Calculated properties

PtPdSi (P4/nmm, no. 129), 1 + 1 superlattice; DFT-HSE06; D(E) averaged from about 0.4 eV below to about 0.4 eV above EF: 0.230 states/eV per atom
Pt4Ce (I4/mmm, no. 139); DFT-PBEsol; D(E) averaged from about 0.4 eV below to about 0.4 eV above EF: 1.570 states/eV per atom; G_VRH: 30.21 GPa; aggregate Young's modulus Y (VRH): 86.12 GPa; elastic tensor component C11: 232.9 GPa; elastic tensor component C12: 196.5 GPa; elastic tensor component C13: 161.2 GPa
CdNi3 (P63/mmc, no. 194); DFT-PBEsol; D(E) averaged from about 0.4 eV below to about 0.4 eV above EF: 1.300 states/eV per atom; spin polarisation near the Fermi level: -39.85 %; largest atomic spin magnetic moment: 0.385 μ_B
Pt2Ni3Co3 (Pmmn, no. 59), 2 + 2 superlattice; DFT-PBEsol; D(E) averaged from about 0.4 eV below to about 0.4 eV above EF: 1.212 states/eV per atom; spin polarisation near the Fermi level: -50.42 %; largest atomic spin magnetic moment: 1.741 μ_B; magnetocrystalline anisotropy energy (MAE, easy axis positive): 0.080 meV atom⁻¹; Ku: 1.093 MJ/m³; orbital magnetic moment μL of the most magnetic species: 0.062 μ_B
FrCdAs (P-6m2); DFT-PBEsol; D(E) averaged from about 0.4 eV below to about 0.4 eV above EF: 0.114 states/eV per atom; G_VRH: 15.73 GPa; aggregate Young's modulus Y (VRH): 39.68 GPa; elastic tensor component C11: 69.38 GPa; elastic tensor component C12: 29.97 GPa; elastic tensor component C13: 8.22 GPa
Bi2Zn2Cd (P-3m1, no. 164); rSCAN; D(E) averaged from about 0.4 eV below to about 0.4 eV above EF: 0.307 states/eV per atom
Nb2NiPt (Pmm2), 1 + 1 superlattice; vdW-DF-cx; D(E) averaged from about 0.4 eV below to about 0.4 eV above EF: 0.951 states/eV per atom
CdZr3 (Pm-3n, no. 223); DFT-r2SCAN; D(E) averaged from about 0.4 eV below to about 0.4 eV above EF: 0.915 states/eV per atom